Calculations on the neutral point defect v_O (site 2 of 12) in Mn3Nb3Li4Te2O16 (Cm, no. 8) (supercell size: 28 atoms, reference: pure elements) with PBE (remark: not the ground state) yield an energy of formation of 3.38 eV.
With SevenNet-0 (machine-learned potential), we obtain for the (100) surface plane of Ga3Zr (I4/mmm, no. 139) (3.9 Å thick film) a surface energy γ of 1.27 J m⁻².
Calculations on the neutral point defect v_S (next to 3 Cd and 1 Zn) in ordered Cd0.5Zn0.5S (P3m1, no. 156) (supercell size: 36 atoms, reference: pure elements) with PBEsol (remark: doubtful: it includes the strain energy of another functional's geometry) yield an energy of formation of 2.37 eV.
With PBEsol, we obtain for the (110) surface plane of body-centered tetragonal elemental tin (I4/mmm, no. 139) (15.1 Å thick film) a work function φ of 4.06 eV. When Sn (β, tetragonal, I41/amd) is measured, the work function is 4.38 eV (photoelectric).